{"compound": "Cr2GaSe4", "space_group": "Fd-3m", "system": "neutral Se_Ga, supercell of 28 atoms", "method": "PBEsol", "density of states within about 0.4 eV of the Fermi energy [states/eV per atom]": 0.353, "electron spin polarization in an energy window around EF [%]": 12.92, "total spin moment per cell [μB]": 23.65, "maximum site-projected spin moment [μB]": 2.921}
{"compound": "Ge3Pt6Si", "space_group": "C2/m", "system": "neutral Va_Pt (next to 3 Ge, 4 Pt and 2 Si), 30-atom simulation cell, with respect to the elemental phases", "method": "optB88-vdW", "remark": "doubtful: it includes the strain energy of another functional's geometry", "energy of formation [eV]": 0.36}
{"compound": "TiCo2Al2", "space_group": "R3m", "method": "PET-OMat-S (machine-learned potential)", "remark": "without LO-TO splitting", "highest phonon wavenumber at q = 0 (without LO–TO splitting) [cm-1]": 334}
{"compound": "AgCdCuGeSe4", "space_group": "I-4", "system": "Au_Cd, on 1 of 4 sublattice sites", "method": "HSE06", "remark": "doubtful: it includes the strain energy of another functional's geometry", "substitution energy E_sub [eV]": 2.07}
{"compound": "IrMo3RuW3", "space_group": "R3", "system": "neutral Va_Ir, supercell of 32 atoms", "method": "r²SCAN", "density of states within about 0.4 eV of the Fermi energy [states/eV per atom]": 0.929}
{"compound": "BCo6Ge2", "space_group": "P-62m", "system": "neutral Co_Ge, supercell of 27 atoms", "method": "LDA", "density of states within about 0.4 eV of the Fermi energy [states/eV per atom]": 1.285, "electron spin polarization in an energy window around EF [%]": -48.18, "total spin moment per cell [μB]": 18.12, "maximum site-projected spin moment [μB]": 1.457}
{"compound": "GaIrLaY", "system": "(010)-oriented film, film thickness ~10 Å, plane indexed on the ordered lattice, Sn replacing the outermost Ga atoms", "method": "HISS+SOC", "calculated electronic band gap [eV]": 0.00}
{"compound": "CaNi4Sn6(100) slab", "space_group": "I-42m", "system": "10.1 Å thick", "method": "r²SCAN", "mean nearest-neighbor separation [angstrom]": 2.559, "film thickness t from the outermost nuclear positions [angstrom]": 9.240, "minimum interatomic distance [angstrom]": 2.409}
{"compound": "AlCoY2", "space_group": "P4/mmm", "method": "PET-OMat-S (machine-learned potential)", "C44 [GPa]": 41.69, "Poisson's ratio νH in the Hill approximation": 0.303, "longitudinal wave velocity of the polycrystalline aggregate [km/s]": 4.655, "aggregate shear-wave velocity VS [km/s]": 2.475, "elastic Debye temperature θD [K]": 296.9}
{"compound": "CdNaS3Sb(110) slab", "space_group": "C2/c", "system": "8.5 Å thick", "method": "r²SCAN", "conduction band minimum below the vacuum level [eV]": 4.19}
{"compound": "LaPtBN", "space_group": "P4/nmm", "system": "(100) surface, 9.5 Å film", "method": "PBEsol", "remark": "doubtful", "density of states within about 0.2 eV of the Fermi energy [states/eV per atom]": 0.434}
{"compound": "CaMg4Sn3", "space_group": "P4/mmm", "system": "Cd_Mg, 6.25% Cd doping", "method": "PBEsol", "density of states within about 0.4 eV of the Fermi energy [states/eV per atom]": 0.280}
{"compound": "GaIn7P6Sb2", "space_group": "Cm", "system": "Al_In (site 4 of 5), on 1 of 14 sublattice sites", "method": "vdW-DF3-opt2", "remark": "doubtful: it includes the strain energy of another functional's geometry", "substitution energy E_sub [eV]": -0.66}
{"compound": "AgBa4In", "space_group": "P4/mmm", "method": "HSE06", "calculated electronic band gap [eV]": 0.00}
{"compound": "SrAg2Zn", "space_group": "R3m", "system": "(11-20) surface, 6.8 Å film", "method": "r²SCAN", "mean nearest-neighbor separation [angstrom]": 2.752, "minimum interatomic distance [angstrom]": 2.595}
{"compound": "MoPt3", "space_group": "Pmmm", "system": "Ni_Pt (next to 4 Mo and 8 Pt), 16.7% Ni doping", "method": "r²SCAN", "cell length a [angstrom]": 2.741, "cell length b [angstrom]": 3.926, "cell length c [angstrom]": 5.457, "mean dopant–neighbour distance over the 12 closest atoms [angstrom]": 2.728, "change in average atomic volume [%]": -3.289}
{"compound": "Al4AsGaSb4", "space_group": "R3m", "method": "PET-OMat-S (machine-learned potential)", "average volume per atom [A^3/atom]": 29.0}
{"compound": "Y2CuTe", "space_group": "Cmcm", "method": "PBEsol", "compression modulus [GPa]": 70}
{"compound": "O4TiV(010) slab", "space_group": "P21/m", "system": "7.3 Å thick", "method": "PBEsol", "WF [eV]": 4.80}
{"compound": "Co4Fe3Ge2(0001) slab", "space_group": "P-3m1", "system": "7.4 Å thick", "method": "PBEsol+DMFT", "largest screened d-shell local moment in the paramagnetic phase [μB]": 2.680, "largest unscreened (instantaneous) d-shell local moment [μB]": 2.816}
{"compound": "CaF6Mn", "space_group": "Fm-3m", "method": "BEEF-vdW", "maximum site-projected spin moment [μB]": 2.720}
{"compound": "Nb2VC2", "system": "(001) film, about 11 Å thick (on the ordered crystal's own axes), with Cr for the outermost V", "method": "PBEsol", "mean nearest-neighbor separation [angstrom]": 2.007, "thickness t measured between outermost atomic centres [angstrom]": 9.592, "shortest interatomic distance between a substituted site and the remainder of the film [angstrom]": 1.860}
{"compound": "Ti2PS2", "space_group": "R-3m", "system": "sheet, 1 layer", "method": "vdW-DF3-opt2", "WF [eV]": 5.79}
{"compound": "Cr3Ge", "space_group": "Pm-3n", "system": "W_Cr, on 1 of 24 sublattice sites", "method": "PBEsol", "substitution energy E_sub [eV]": 0.61}
{"compound": "K2CoV2O7", "space_group": "P-421m", "system": "neutral Cu interstitial, 24-atom cell", "method": "HSE06", "calculated electronic gap between occupied and empty levels [eV]": 1.949, "total spin moment per cell [μB]": 7, "maximum site-projected spin moment [μB]": 2.599}
{"compound": "AsB3NP(010) slab", "space_group": "Cm", "system": "5.9 Å thick", "method": "r²SCAN+D4", "surface energy [J m⁻²]": 0.33}
{"compound": "CaO6S2", "system": "Sc_Ca in a sheet, on 1 of 4 sublattice sites", "method": "HSE06", "calculated widest band gap in the vicinity of the Fermi level [eV]": 5.410, "calculated electronic gap between occupied and empty levels [eV]": 1.962, "total spin moment per cell [μB]": 1, "maximum site-projected spin moment [μB]": 0.705}
{"compound": "RhRuZr4", "space_group": "P4/mmm", "method": "PBEsol", "average volume per atom [A^3/atom]": 18.5}
{"compound": "C4Ta3Zr", "space_group": "Pmmm", "system": "Hf_Zr, on 1 of 4 sublattice sites", "method": "optB88-vdW", "density of states within about 0.4 eV of the Fermi energy [states/eV per atom]": 0.319}
{"compound": "platinum monoboride", "space_group": "R-3m", "system": "Ga_B, on 1 of 14 sublattice sites", "method": "HSE06", "density of states within about 0.4 eV of the Fermi energy [states/eV per atom]": 0.175}
{"compound": "Al2Se5", "space_group": "C2/m", "method": "rVV10", "electron effective mass [m_0]": 0.23}
{"compound": "PtCu3", "space_group": "I4/mmm", "method": "r²SCAN", "average volume per atom [A^3/atom]": 12.5}